Calculated properties

Q: What does HSE06-D3(BJ)//r2SCAN+rVV10 give for the reaction Al-O-H* + LaCp3 → Al-O-La(C5H5)2* + CpH (next cycle's ligand exchange; following O-H* + AlMe3 → O-AlMe2* + CH4 and then O-AlMe2* + H2O → O-AlMe(OH)* + CH4 and then O-AlMe(OH)* + H2O → O-Al(OH)2* + CH4; the grafted Al is bonded to one O and one OH of the surface) on α-cristobalite SiO₂(101) slab with 4.9 single Si–OH groups per square nanometer of surface (1.63 nm² cell) (remark: not checked against measurements; the reference surface relaxed to a lower form; the starting fragment isn't quite the equation's)?
A: The adsorption energy before reaction (negative if bound) is -1.59 eV, the reaction energy (from the separated reactants to the separated products) is -0.93 eV, the reaction energy (from the separated reactants to the adsorbed products, before desorption) is -1.79 eV and the desorption energy of the gaseous product is 0.86 eV.